DFT results

When bis(cyclopentadienyl)ruthenium adsorbed on a full inhibitor layer of butanethiol (bound by BuSH → C4H9S* + ½ H2; 6.1 per nm²), less one molecule per cell, on clean Cu(111) (surface cell area 1.48 nm²) is calculated with transition-state theory on optB88-vdW//r²SCAN+rVV10 (remark: not checked against measurements; with estimated vibrations), the Arrhenius activation energy Ea,des for desorption of the intact molecule, T = 250 °C is 0.36 eV, the log10 of the rate coefficient for molecular desorption in s⁻¹ at 150 °C is 12.0 and the log10 of the rate coefficient for molecular desorption in s⁻¹ at 250 °C is 12.8.
When trichloro(cyclopentadienyl)hafnium adsorbed on a full inhibitor layer of (dimethylamino)trimethylsilane (bound by SiMe3(NMe2) + H* → SiC3H9* + C2H7N; 2.5 per nm²), less one molecule per cell, on amorphous HfO2 with 6.7 OH per 100 Å² of surface (surface cell area 1.19 nm²) is calculated with transition-state theory on r²SCAN+rVV10 (remark: not checked against measurements; one patch of a glass that a learned potential made; with estimated vibrations), the Arrhenius activation energy Ea,des for desorption of the intact molecule, T = 250 °C is 1.31 eV, the lg(A/s⁻¹) for desorption of the undissociated molecule, T = 250 °C is 19.9, the log10 of the rate coefficient for molecular desorption in s⁻¹ at 150 °C is 4.3, the log10 of the rate coefficient for molecular desorption in s⁻¹ at 250 °C is 7.3 and the log10 of the rate coefficient for molecular desorption in s⁻¹ at 350 °C is 9.3.
We ran transition-state theory on optB88-vdW//r²SCAN+rVV10 on H2 adsorbed on a full inhibitor layer of acetic acid (bound by AcOH + OH* → C2H3O2* + H2O; 0.7 per nm²) on SiOCH, modeled as methylated amorphous SiO2 with 2.8 Si-CH3 and 1.4 OH per nm² (surface cell area 1.45 nm²) (remark: r2SCAN+rVV10 missed its lab check on layers' densities and losses; one patch of a glass that a learned potential made; the slab may have a lower form) and found that its Arrhenius activation energy Ea,des for desorption of the intact molecule, T = 250 °C is 0.02 eV, its log10 of the rate coefficient for molecular desorption in s⁻¹ at 150 °C is 12.2, its log10 of the rate coefficient for molecular desorption in s⁻¹ at 250 °C is 12.3, its log10 of the rate coefficient for molecular desorption in s⁻¹ at 350 °C is 12.3 and its log10 of the rate coefficient for molecular desorption in s⁻¹ at 450 °C is 12.3.
When bis(cyclopentadienyl)dihydridomolybdenum adsorbed on a full inhibitor layer of acetylacetone (enol) (bound by Hacac → C5H7O2* + ½ H2; 2.7 per nm²), less one molecule per cell, on clean W(110) (surface cell area 1.48 nm²) is calculated with transition-state theory on rev-vdW-DF2//r²SCAN+rVV10 (remark: not checked against measurements; with estimated vibrations), the Arrhenius activation energy Ea,des for desorption of the intact molecule, T = 250 °C is 2.21 eV, the log10 of the rate coefficient for molecular desorption in s⁻¹ at 150 °C is -8.5, the log10 of the rate coefficient for molecular desorption in s⁻¹ at 250 °C is -3.4 and the log10 of the rate coefficient for molecular desorption in s⁻¹ at 350 °C is 0.0.